DFT results

CGaTi3 (Cmcm) by AM05 → calculated band gap 0.00 eV
GePb3Te8 (P422) by HSE → calculated band gap 0.00 eV